Computed values

r2SCAN run on amorphous InGaZnO4 (cooled at 270 K/ps), Zn atom (bonded to 4 O; 3.77 Å from the defect) at interstitial H (charge +1; as a hydroxyl; nearest metals Ga at 2.3 Å, Ga at 2.7 Å, Zn at 2.7 Å, In at 2.8 Å and Zn at 3.0 Å) (remark: not checked against measurements; a learned potential made the glass; without the cell's charged background, about 0.2 eV higher per unit of positive charge; with the core hole its sign may differ) finished: initial-state contribution to the Zn 1s binding energy shift from the average over Zn atoms in the defect-free film = 0.35 eV, initial-state contribution to the Zn 1s binding energy shift, referenced to the same atom with no defect present = 0.10 eV